Q: What does mBJ give for CdTe (space group Cm)?
A: The calculated bandgap is 1.75 eV.
Experimentally, CdTe (F-43m) has a band gap of 1.56 eV (0 K).